Simulation summary

SevenNet-l3i5 (machine-learned potential) predicts that Zr3VIn2C2 in P3m1 has an elastic constant C44 of 38.33 GPa, a Poisson's ratio (Hill average) of 0.319, a longitudinal speed of sound in a polycrystal of 5.002 km/s, a transverse speed of sound in a polycrystal of 2.581 km/s and an elastic Debye temperature of 332.8 K.
N12 predicts that Sc3GeN in Pm-3m has a density of states within about 0.2 eV of the Fermi level of 0.569 states/eV per atom, a shear modulus (Hill average) of 88.31 GPa, a Young's modulus (Hill average) of 214.7 GPa, an elastic constant C11 of 263.8 GPa, an elastic constant C12 of 56.66 GPa and an elastic constant C44 of 79.39 GPa.